We ran hybrid DFT (HSE06) on carbon incorporated on the boron sublattice (CB) in SrCaPt8B2 in P6/mmm (16.7% C doping) and found that its density of states within about 0.4 eV of the Fermi level is 0.349 states/eV per atom.
We ran mBEEF on a (001)-oriented Na2Cu2ZrS4 surface in C2/m (6.5 Å slab) (remark: doubtful: it includes the strain energy of another functional's geometry) and found that its surface energy is 0.32 J/m2.
We ran hybrid DFT (HSE06) on a neutral mercury antisite on the cadmium site (HgCd) (site 2 of 4) in MgCd4HgS6 in Cm (36-atom supercell) and found that its mean outward shift of the defect site's first shell of neighbours is 0.015 Å and its largest shift of a host atom is 0.026 Å.
When a (100)-oriented Hf2CoSn surface in P21/m (5.4 Å slab) is calculated with r2SCAN+rVV10, the work function is 4.32 eV.
When Al substituting for Ga in D03 Fe3Ga in Fm-3m (1 in 8) is calculated with PBEsol+DMFT, the largest lasting moment of a d shell in the paramagnet is 2.363 μB and the largest instantaneous moment of a d shell is 2.640 μB.
We ran DFT-PBEsol on a (100)-oriented SrSnS2 surface in Pmn21 (10.4 Å slab) and found that its electron affinity is 3.30 eV.
When mercury incorporated on the aluminum sublattice (HgAl) (site 5 of 5) in CoPtNi3Al5 in P4mm (1 out of 20) is calculated with rev-vdW-DF2, the density of states within about 0.4 eV of the Fermi level is 0.472 states/eV per atom.
We ran r2SCAN+D3(BJ) on an atomically thin sheet of TaWS4 in Pmmn (N = 2 layers) and found that its cleavage energy is 0.50 J/m2.
When BaPt2In in P63/mmc is calculated with DFT-PBEsol, the formation energy is -0.63 eV/atom.
When the (11-20) surface of Ti3TaAl2C2 in P3m1 (4.6 Å film) is calculated with hybrid DFT (HSE06), the calculated band gap is 0.00 eV.
When a (100)-oriented Co2NiAl surface in I-4m2 (3.6 Å slab) is calculated with PBEsol+SOC, the net magnetic moment is 0.82 μB/atom.
When InSbNb2O8 in C2 is calculated with hybrid DFT (HSE06) (remark: doubtful: the cell and its end members may not have kept one structure), the energy of mixing from InNbO4 and SbNbO4 in the C2/c structure is 26.52 meV/atom.
When a neutral Y-on-Pd antisite (site 3 of 4) in YNb2Pd9 in I4/mmm (24-atom cell, from the pure elements) is calculated with DFT-PBEsol, the formation energy is 1.08 eV.
When Ag2GaAlO4 in I-4 is calculated with DFT (LDA) (remark: doubtful: the gap is so narrow that the bands may be inverted), the mean electron effective mass is 0.24 m_e.
When a neutral sulfur vacancy defect (VS) (site 4 of 7) in Nb3MoS7Se in R3m (36-atom cell, chemical potentials of the pure elements) is calculated with r2SCAN+rVV10, the formation energy is 2.56 eV.
When copper incorporated on the magnesium sublattice (CuMg) in Mg2Pt3Si in R-3m (1 out of 8) is calculated with DFT-PBEsol, the substitution energy is 1.57 eV.